Within r2SCAN, S on O's site next to a vacancy of O in monoclinic HfO2 (space group P21/c) (on the O site with 3 Hf neighbours at a mean 2.08 Å and the O site with 3 Hf neighbours at a mean 2.08 Å, net spin 1 μB at charge +1 and 0 μB at charge 0, in a metastable form at charge 0) (remark: such energies were too low in their lab check) is found to have a vertical photoluminescence energy for electron capture at charge +1 of 0.10 eV and a vertical photoionisation energy for electron release from charge state 0 of 1.73 eV.
Within HISS, N_O in hafnium zirconate (HfZrO₄) (space group Pc) (O site, 1 Hf + 2 Zr neighbours at a mean 2.11 Å, net moment 0 μB at charge +3 and 1 μB at charge +2, metastable form at charge +2) (remark: it has rearranged away from the named sites; a lower electronic state was found; such values missed their lab check) is found to have a vertical photoluminescence energy for electron capture at charge +3 of 0.41 eV.
Within HISS, the Ga_In–v_In pair in cubic diindium trioxide (first In site 6-coordinate by O, mean 2.18 Å, second In site 6-coordinate by O, mean 2.19 Å, spin-only moments 1 μB (charge -2) and 0 μB (charge -3), charge -2 in a higher-lying local minimum) (remark: one charge is never the lowest (negative U); the host also self-traps holes; such values missed their lab check) is found to have a vertical PL energy, valence band hole captured by the defect at q = -3 of 0.99 eV.
Hᵢ in cubic calcium difluoride (M_tot = 1 μ_B at q = 0, M_tot = 0 μ_B at q = -1) was studied in HISS (remark: one charge is never the lowest (negative U); such values missed their lab check), where its vertical photoluminescence energy for electron capture at charge 0 equals 1.79 eV, its vertical photoionisation energy for electron release from charge state -1 equals 6.19 eV, its vertical PL energy, valence band hole captured by the defect at q = -1 equals 4.41 eV and its vertical photoionisation energy for hole release from charge state 0 equals 8.80 eV.